## Fe13Sn2 (space group P-1)
DFT (r2SCAN) results
calculated density: 8.29 g cm⁻³
E_hull (compound itself excluded from the hull): 48 meV per atom
atomisation energy per atom: 4.43 eV atom⁻¹
total density of states (TDOS) at E_F: 0.53 per eV per atom

## matlockite-type barium fluorochloride
the Bethe-Salpeter equation for an X-ray absorption spectrum (on r2SCAN's bands) results
σ_abs at the first F K-edge XAS peak (BSE): 2.35 Mb

## SrTiN2 (space group P4/nmm)
Meep, on r2SCAN with the gap of HSE06 results
efficiency η of a metalens zone (λ = 633 nm): 51 %

## TiSBr (space group Pmmn)
rev-vdW-DF2 results
volume: 21.3 Å³ per atom

## LaInO (space group P4/nmm), (102) surface plane
DFT (r2SCAN) results
vacuum work function: 2.79 eV

## Ca3Ga4O9 (space group Cmm2), (221) surface plane
DFT (r2SCAN) results
specific surface energy: 1.33 J/m²

## Mn5Ga6 (space group C2/m)
r2SCAN+DMFT at 600 K with a fixed double counting, paramagnetic, with an assumed rate for phonons results
DMFT-calculated specific electrical resistance at 600 K: 192 micro-ohm cm
thermopower at 600 K from DMFT: -1.8 μV/K

## A-site-ordered perovskite BaLaCo2O6
DFT (r2SCAN) results
calculated density: 7.03 g cm⁻³
E_hull (compound itself excluded from the hull): 85 meV per atom
atomisation energy per atom: 5.47 eV atom⁻¹
total density of states (TDOS) at E_F: 0.38 per eV per atom

## DySiO (space group R-3m)
r2SCAN+rVV10 results
calculated density: 6.73 g cm⁻³
E_hull (compound itself excluded from the hull): -9 meV per atom

## AgZnInTe3 (space group C222_1), (301) surface plane
r2SCAN+rVV10 results
specific surface energy: 0.44 J/m²

## HfTaN (space group P3m1)
the bands' velocities (r2SCAN, with PBEsol's spin-orbit correction) results
Drude plasma energy at the r2SCAN level, with any correction for the spin-orbit interaction: 3.35 eV

## FeSbSe (space group P2_1/c)
rev-vdW-DF2 results
enthalpy of formation: -0.30 eV atom⁻¹

## Y2Ir2Sn (space group C2/c)
r2SCAN+rVV10 results
calculated density: 10.61 g cm⁻³
E_hull (compound itself excluded from the hull): -12 meV per atom
atomisation energy per atom: 6.37 eV atom⁻¹
total density of states (TDOS) at E_F: 0.69 per eV per atom

## Sr2ZrPt7Ge3 (space group I-4m2)
DFT (r2SCAN) results
calculated density: 12.37 g cm⁻³
E_hull (compound itself excluded from the hull): 3 meV per atom
atomisation energy per atom: 5.61 eV atom⁻¹
total density of states (TDOS) at E_F: 0.37 per eV per atom

## AgInGeSe4 (space group I-4)
DFT (r2SCAN) results
electronic part of the relative permittivity (ε_el): 7.88

## NdYCl3 (space group C2/m)
r2SCAN+rVV10 results
enthalpy of formation: -2.23 eV atom⁻¹

## Ba2HfO4 (space group I4/mmm)
a photodiode's simulation (drift-diffusion, with HSE06's gap and AMSET on r2SCAN's bands) results
photodiode 3 dB bandwidth: 2.79 GHz
efficiency-bandwidth product: 2.79 GHz
saturation photocurrent density: 503.0 A/cm²
quantum efficiency under 193 nm illumination: 100 %

## Zr2Co6B (space group Fm-3m)
DFT (r2SCAN) results
enthalpy of formation: -0.25 eV atom⁻¹

## MgBeSn2P4 (space group I-4)
DFT (r2SCAN) results
high-frequency dielectric constant ε_∞ (r2SCAN): 9.18

## alpha-bismuth tantalate
DFT (r2SCAN) results
calculated Kane energy at the minimum direct band gap: 0.00 eV

## Ga4GeAs2Se (space group I-42m), temperature: 300, mass of: As, mass: 121.8
Boltzmann equation in r2SCAN+rVV10, with As's mass set to 121.8 results
coherence fraction κ_C/(κ_P + κ_C) at 300 K from r2SCAN BTE calculations with one element's mass modified: 0.66 %
4-phonon to total scattering rate ratio τ_4ph⁻¹/τ_tot⁻¹ for heat-carrying modes with one element's mass rescaled (phonon BTE, r2SCAN, 300 K): 9.2 %
mean free path Λ_50 at which the normalized cumulative κ_lat reaches 0.5 (r²SCAN BTE, one element's mass modified, T = 300 K): 136.7 nm
BTE-calculated LTC along the a axis at 300 K using r2SCAN with one element assigned a different mass: 16.66 W m-1 K-1
b-axis lattice thermal conductivity at 300 K (BTE, r2SCAN) with the atomic mass of one element changed: 16.66 W m-1 K-1
κ_ph ∥ c (300 K, phonon BTE, DFT-r2SCAN, modified mass for one element): 14.65 W m-1 K-1

## chalcopyrite zinc silicon phosphide
r2SCAN+rVV10 results
κ_L along the highest-κ direction at 300 K (r2SCAN, BTE): 28.83 W m-1 K-1

## Rh2SnSb (space group Pmc2_1)
r2SCAN+rVV10, from the Fermi surface results
average plasma frequency: 3.54 eV

## Y3In5O12 (space group Ia-3d)
DFT (r2SCAN) results
K_0: 141 GPa